DFT results

Q: What does EAM (force field) give for the (0001) face of Fe7 Ni2 (P-3m1) (14.6 Å film)?
A: The surface energy is 2.05 J/m2.

Q: What does DFT (PBEsol) give for the (110) face of Al3 Zn1 (P4/mmm) (4.0 Å film)?
A: The surface energy is 1.11 J/m2.

Task: estimate the DFT (r2SCAN) result for the (010) surface of CsVCl6 (C2/m) (13.8 Å film).
Answer: surface energy 0.06 J/m2

Task: estimate the DFT (PBEsol) result for the (101) surface of FeSi2 (P4/mmm) (7.1 Å film).
Answer: surface energy 1.88 J/m2

Q: What does DFT (r2SCAN) give for the (311) face of chromium metal (Im-3m) (3.8 Å film) (remark: doubtful)?
A: The surface energy is 2.07 J/m2.
Experiment gives Cr (Im-3m) a mean surface energy of 2.3 J/m² (at the melting point).

Task: estimate the PET-OMAD-S (machine-learned potential) result for the (101) face of tungsten digermanide (I4/mmm) (12.3 Å film).
Answer: surface energy 1.73 J/m2

Q: What does DFT (r2SCAN) give for the (110) face of C1 O1 Ti4 (I41md) (4.9 Å film)?
A: The surface energy is 2.71 J/m2.

Q: What does HISS give for the (110) surface of WSi (P4/nmm) (11.2 Å film) (remark: doubtful: it includes the strain energy of another functional's geometry)?
A: The surface energy is 2.75 J/m2.

Q: What does HISS give for the (110) face of strontium carbonate (Ama2) (5.4 Å film) (remark: doubtful: it includes the strain energy of another functional's geometry)?
A: The surface energy is 0.45 J/m2.

Task: estimate the HSEsol result for the (11-20) face of C2 Ta1 W1 (P-6m2) (7.4 Å film) (remark: doubtful: it includes the strain energy of another functional's geometry).
Answer: surface energy 3.56 J/m2

Q: What does PET-OMAD-S+D3(BJ) (machine-learned potential) give for the (010) face of calcium metavanadate (C2/c) (9.8 Å film)?
A: The surface energy is 0.66 J/m2.

Task: estimate the PET-OMAD-S+D3(BJ) (machine-learned potential) result for the (010) face of Ca1 Cu1 Te3 Y1 (P21/m) (8.4 Å film).
Answer: surface energy 1.00 J/m2

Task: estimate the r2SCAN+rVV10 result for the (11-20) face of Ga1 In2 P1 Sb2 (P3m1) (8.7 Å film) (remark: doubtful: it includes the strain energy of another functional's geometry).
Answer: surface energy 0.59 J/m2

Q: What does DFT (r2SCAN) give for the (100) face of Ag2 La1 Si2 (I4/mmm) (8.5 Å film)?
A: The surface energy is 1.39 J/m2.

Task: estimate the HSE12s result for the (010) face of lithium peroxide (Pnma) (9.8 Å film) (remark: doubtful: it includes the strain energy of another functional's geometry).
Answer: surface energy 0.64 J/m2

Q: What does optB88-vdW give for the (101) face of Bi2 Si1 Ti4 (I4/mcm) (6.6 Å film) (remark: doubtful: it includes the strain energy of another functional's geometry)?
A: The surface energy is 1.56 J/m2.